r2SCAN+rVV10 run on C36H34N2 in P-1 finished: electron mass (at 14° from [011]) = 11 m_e, electron mass (at 7° from [11−1]) = 13 m_e
r2SCAN meta-GGA run on La6RhIrPt2 in R3 (remark: metallic, and in good metals electrons carry most of the heat) finished: bulk over shear modulus = 2.30, longitudinal sound speed = 2.75 km/s, transverse sound speed = 1.44 km/s, mean sound speed = 1.62 km/s, Debye temperature = 153 K, minimum lattice thermal conductivity = 0.32 W/(m K)
r2SCAN meta-GGA run on TiNb3N4 in Pm-3m finished: unscreened plasma energy of free electrons = 9.75 eV, lowest plasmon = 16.14 eV, plasmonic quality −ε1/ε2 at 633 nm = 3.9, sunlight absorbed by an opaque piece = 11 %, daylight through a 10 nm film = 42 %, mean interband ε2 from 800 to 2500 nm = 14
r2SCAN meta-GGA run on Mg14CrSb in P-6m2 finished: formation energy = 0.0 eV per atom
r2SCAN+rVV10 run on sodium amidoborane in Pbca finished: gap slope with pressure = 72.5 meV/GPa, calculated gap slope with log volume = -1.16 eV, calculated least direct gap slope with log volume = -1.87 eV, hydrostatic bulk modulus = 15.9 GPa
r2SCAN+rVV10 run on RbKCuAs in P21/m finished: volume = 29 Å³ per atom
HSE06 hybrid DFT run on RbHgPuSe3 in Cmcm finished: calculated band gap = 1.7 eV
r2SCAN meta-GGA run on ZrTi2Bi in Cmcm finished: calculated band gap with spin-orbit coupling = 0.00 eV